Calculated properties

[HSE06 ΔSCF on r2SCAN geometries] zinc-blende CdTe in F-43m, As on Te's site next to P on Te's site, charge +2, atom: P with 1 As at 2.34 Å and 3 Cd at 2.50 to 2.60 Å, part of the defect (remark: such values missed their lab check, which had only other elements): ΔE_B(P 2p) relative to P_Te (q = -1) = 1.63 eV
[rev-vdW-DF2//r2SCAN+rVV10] otherwise hydrogen-covered silicon (111) surface, reaction F* + H* → HF(g) (recombinative desorption) at two neighbouring top atoms (Ge-F and Ge-H), 1.15 nm² supercell (remark: r2SCAN+rVV10 missed its lab check on barriers; a state with two lone dangling bonds may have a lower, spin-polarized form): activation energy = 1.61 eV, reverse activation energy from the adsorbed products = 0.15 eV, E_a,overall incl. desorption (largest energy increase from any state to a later one) = 2.02 eV